First-principles data

compound  symmetry  theory  calculated excess of the least direct gap over the band gap in LAK [eV]
TlCrS$_{2}$  R$\bar{3}$m, No. 166  LAK  1.12
CsLi2P  Pmmn  LAK  0.00